compound & case & method & remark & result \\
\hline
hydroxylated monoclinic HfO2(001), with 7.6 bridging OH per nm² & Hf atom (in C6H17HfN2O; bonded to 2 N and O, and to 3 O of the surface) of the adsorbed product of the step O-Hf(NEtMe)3* + H2O → O-Hf(NEtMe)2(OH)* + HNEtMe (earlier: Hf(NEtMe)4 binds at O-H and loses NEtMe as HNEtMe), coverage 0.95 per nm² & r²SCAN+rVV10 & the product may have lower forms & Hf-N bond distance 2.07 Å; Hf-O bond distance 2.09 Å; smallest r(Hf–O) to a substrate atom 2.17 Å; length of the longest bond from hafnium to surface oxygen 2.21 Å; Δz above the uppermost heavy atom of the adsorbate-free surface 1.1 Å \\
Si(100)-(2×1), with one OH and one H on each dimer, and every OH on the same side of the row & Hf atom (in C6H16HfN2; bonded to 2 N, and to 2 O of the surface) of the adsorbed product of the step O-H* + O-Hf(NEtMe)3* → (O)2Hf(NEtMe)2* + HNEtMe (earlier: Hf(NEtMe)4 binds at O-H and loses NEtMe as HNEtMe), coverage 0.85 per nm² & r²SCAN+rVV10 & the product may have lower forms & Hf-N bond distance 2.01 Å; smallest r(Hf–O) to a substrate atom 1.97 Å; length of the longest bond from hafnium to surface oxygen 1.99 Å; Δz above the uppermost heavy atom of the adsorbate-free surface 1.1 Å \\